DFT results

[r2SCAN+D4] 1T-HfSe2: atomic volume = 25.7 A^3/atom
[hybrid DFT (HSE06)] HfZr2N4 (hafnium zirconium nitride) in Cmcm: calculated Eg = 0.70 eV